First-principles data

According to r²SCAN+rVV10, the etch step (*O)3HfF + HCl(g) → (*O)2HfClF···*OH (HCl adding across the Hf-O back bond; Hf in place of the reacting Si atom) on hydroxylated α-cristobalite SiO2(101) (4.9 OH/nm², single silanols) (1.63 nm² cell) (remark: not checked against measurements; a lower adsorbed state, with the proton already passed, may exist) has an adsorption energy before reaction (negative if bound) of -0.51 eV.
According to DLPNO-CCSD(T)/CBS//B3LYP-D4 plus ωB97M-V/SMD solvation, B-N bond breaking by HF2⁻(aq) in SiBN modeled as a B(OH)2-NHSiH3 cluster (3 further explicit waters, etchant at 1 mol/L, associative path) (remark: this method missed its lab check) has a Gibbs energy barrier at 25 °C (largest rise from the reactants or any minimum reached first) of 72.9 kJ/mol and a log10 of the Eyring rate per bond in s⁻¹ (25 °C, 1 mol/L of etchant) of 0.0.
According to LAK on r²SCAN geometries, an O atom (bonded to 3 In at 2.02 to 2.21 Å) in a-InGaZnO4 (defect-free, quenched sample 4) (remark: such values missed their lab check; a learned potential made the glass) has a quadrupole coupling C_Q of ¹⁷O of 4.96 MHz.
According to r²SCAN+rVV10, 2,2,6,6-tetramethyl-3,5-heptanedione (enol) adsorbed on bare Mo(110) (1.54 nm² cell) has a shortest distance from the molecule's C to the surface's Mo of 2.18 Å, a shortest distance from the molecule's O to the surface's Mo of 2.10 Å, an elongation of the molecule's most stretched C-O bond on adsorption of 13 % and a net Bader charge of the adsorbed molecule of -1.48 e.
At the ωB97X-D3(BJ) level, gaseous CH2F2⁺ (doublet, cation of: difluoromethane) shows a Hirshfeld charge on the C atom of 0.31 e, a Hirshfeld charge on each H atom of 0.23 e, a Hirshfeld charge on each F atom of 0.11 e, a Hirshfeld spin population on the C atom of 0.26, a Hirshfeld spin population on each H atom of 0.19 and a Hirshfeld spin population on each F atom of 0.18.
According to r²SCAN+rVV10, one HF molecule in bridged organosilica glass (SiCOH) with 25% CH2 and 75% O bridges (simulated as Si32C16O48H32) (at one cell's lowest site, centred 2.44 Å from the nearest atom of the undisturbed glass, closest contact H to O 1.61 Å) (remark: not checked against measurements; the glass is a bond-switching model) has a solution energy (from the free gas, negative if bound) of -0.65 eV and a zero-point correction to the solution energy of 0.07 eV.
According to PBEsol on r²SCAN geometries, one impact of a neutral 50 eV Ar atom on reorganized amorphous Si3N4 network with fluorine and NH present (incident along the normal, on a line that passes 1.77 Å from H 0.7 Å above the top and 1.30 Å from N at the top, slab at 0 K) (remark: not checked against measurements; a longer run might end differently; one trajectory, not a mean; a learned potential made the glass) has a lasting energy change (of the relaxed slab and whatever left it, at rest, over the untouched slab and the free projectile) of 6.11 eV.
According to r²SCAN+rVV10, the reaction O-H* + Ru(tmm)(CO)3 → O-Ru(CO)3(tmm·H)* (Ru(tmm)(CO)3 = tricarbonyl(trimethylenemethane)ruthenium) at a full inhibitor layer of trimethoxy(propyl)silane (bound by Si(nPr)(OMe)3 + H* → SiC5H13O2* + CH4O; 2.5 per nm²), less one molecule per cell, on amorphous HfO2 surface with an OH density of 6.7 nm⁻² (1.19 nm² cell) (remark: one patch of a glass that a learned potential made) has a reacting H-C distance at the transition state of 1.35 Å, a reacting Ru-O distance at the transition state of 2.09 Å, a reacting O-H distance at the transition state of 1.26 Å and a reacting Ru-C distance at the transition state of 3.23 Å.
According to r²SCAN-D4//ωB97X-D3(BJ), the gas-phase dissociative electron attachment e⁻ + Ti(OtBu)3 → Ti(OtBu)2⁻ + OtBu (remark: not checked against measurements) has a thermochemical threshold energy at 0 K of 4.31 eV.
According to r²SCAN+rVV10 on rescaled rev-vdW-DF2 geometries, In in place of one Si atom 3.2 Å below the Si-terminated Mo3Si(110) surface (remark: the same calculation in rev-vdW-DF2 missed its lab check on pure metals) has a substitution energy (In taken from gaseous InH3 minus 3/2 H2, Si returned to solid Si) of -0.01 eV.
According to r²SCAN+rVV10, the etch step PF3(g) → F (on 2 Zn) + PF2 (on 1 O and 1 Zn) (PF3 breaking its P-F bond) on bare wz-ZnO(10-10) slab (1.34 nm² cell) (remark: the path starts from an adduct; the saddle covers only a later part of the step) has a zero-point correction to the activation barrier (from the start of the path) of 0.00 eV.
According to PBE0-D3(BJ)/SMD//B3LYP-D4 with no outer waters, the aqueous conversion of [Zr(CH4N2O)(OH)4(H2O)] (distorted octahedral, singlet, ligand bound by 1 carbonyl O) to [Zr(CH4N2O)(OH)4] (trigonal bipyramidal, singlet, ligand bound by 1 carbonyl O) (balanced by liquid water; ligand, in any protonation state: urea) (remark: not checked against measurements) has a standard Gibbs energy change at 25 °C of 4.0 kJ/mol.
According to r²SCAN+rVV10, a Cl atom (bonded to Si of the surface) of reacted ClF3 (split into Cl (on Si) and 3 × F (on Si)) on bare (100)-oriented silicon surface with asymmetric dimers in a primitive (2×2) pattern (coverage 0.85 per nm²) (remark: other products may be lower) has a bond length Cl-Si (to the surface) of 2.07 Å and a height above the adsorbate-free surface's top heavy atom of 1.7 Å.
At the RPBE ΔSCF on r²SCAN+rVV10 geometries level, a surface Ta atom (bonded to 5 N, and to C of the adsorbate; 0.5 Å below the adsorbate-free surface's top heavy atom) beside reacted acetic acid (split into C2H3O (on Ta) and OH (on Ta)) on bare, distorted (100) surface of cubic TaN (coverage 0.65 per nm²) (remark: its lab check passed, but had no case like this; the thin slab distorts; the surface is metastable, as it has a lower form; the slab is probably too thin, so it may be 0.4 eV off; other products may be lower) shows a core-level Ta 4f7/2 binding-energy shift (relative to the substrate's own line) of -0.61 eV.
According to DFT-r2SCAN, an O atom (bonded to 2 In and 2 Zn; 2.96 Å from the defect) at interstitial H (charge -1; as a hydroxyl; nearest metals Zn at 2.6 Å, In at 2.8 Å, In at 2.9 Å, In at 3.1 Å and In at 3.1 Å) in amorphous indium gallium zinc oxide with an atomic ratio of In:Ga:Zn = 5:1:3 (remark: not checked against measurements; a learned potential made the glass; metals trap two of the electrons, and in HSE06 such forms are almost never as stable as charge +1; includes a lasting rearrangement of the glass; without the cell's charged background, about 0.2 eV higher per unit of positive charge; with the core hole its sign may differ) has an initial-state O 1s binding-energy shift (relative to its element's mean in the defect-free film) of 0.03 eV and an initial-state O 1s binding-energy shift (relative to the same atom without the defect) of -0.19 eV.
According to rev-vdW-DF2, Ru(cyclo[C(CHCH3)CHCHCHCHCH])(chd) adsorbed on Ru(10-11) (chd: 1,3-cyclohexadiene) has a net Bader charge on the adsorbate of -0.83 e, a work function change on adsorption (one adsorbate per 1.59 nm²) of -1.18 eV and a highest harmonic wavenumber of the adsorbate of 3088 cm-1.
According to PBEsol ΔSCF on r²SCAN+rVV10 geometries, a Cl atom (bonded to Zr; one of 3 alike) of intact adsorbed ZrCl4 on OH-terminated amorphous Al2O3 (7.2 OH nm⁻²) (coverage 0.90 per nm²) (remark: its lab check passed, but had no case like this; one small patch, and a learned potential made the glass; the surface is metastable, as it has a lower form; a bond of the surface opens) has a core-level Cl 2p3/2 binding energy (from the vacuum level of the adsorbate-free surface, calibrated to one measured line) of 203.10 eV.
At the PBE0-D3(BJ) level, the gas-phase reaction Sb(NiPr2)3 → SbH(NiPr2)2 + iPrN=CMe2 (remark: not checked against measurements) shows a reaction enthalpy at 298 K of 66.0 kJ/mol and a reaction entropy at 298 K and 1 bar of 232 J/(mol K).
According to r²SCAN on r²SCAN+rVV10 geometries, a freestanding rutile-type TiO2 (P42/mnm) nanosheet with (100) faces and a thickness of 6 cation layers (2×2 cell, with 3 H2O taken up on each face per 54 Å² cell) (remark: not checked against measurements; these methods wrongly put other TiO2 phases below rutile) has an energy relative to the bulk rutile (P42/mnm) phase and free H2O at 0 K of -13.5 meV per cation.
At the DFT-HSE06 level, the point defect B_{i} in 4H-SiC (4H polytype, charge +2, spin 1/2, about C3v symmetry, nucleus: Si with 4 C at 1.87 to 2.02 Å, 3.67 Å from the atom with the most spin, mean of 3 alike) shows a net spin on the atom (in its Voronoi cell) of 0.018 electrons, a net s spin on the atom (in its PAW sphere) of 0.003 electrons, a net p spin on the atom (in its PAW sphere) of 0.006 electrons and a net d spin on the atom (in its PAW sphere) of 0.002 electrons.
According to ωB97M-V//ωB97X-D3(BJ), the reactant complex of the gas-phase oxidative addition Ru(CH3)Cp(CO) + HI → RuH(CH3)CpI(CO) (singlet) (remark: not checked against measurements) has an enthalpy at 298 K relative to the separated reactants of -71.4 kJ/mol.
At the optB88-vdW//rev-vdW-DF2 level, the surface step CNH2(ads) → CNH(ads) + H(ads) on CsCl-structured RuSi(110) with mixed Ru/Si termination (remark: the same calculation in rev-vdW-DF2 missed its lab check) shows an activation barrier from the adsorbed reactant of 1.34 eV.
At the DLPNO-CCSD(T)/CBS//B3LYP-D4 plus ωB97M-V/SMD solvation level, the aqueous cleavage of the Si-Si bond of SiH3-SiH3 (a cluster model of silicon) by water (helped by HF) (3 further explicit waters, etchant at 1 mol/L, direct path with no adduct) (remark: this method missed its lab check; the change with temperature is unreliable) shows a log10 of the Eyring rate per bond in s⁻¹ (80 °C, 1 mol/L of etchant) of -11.1.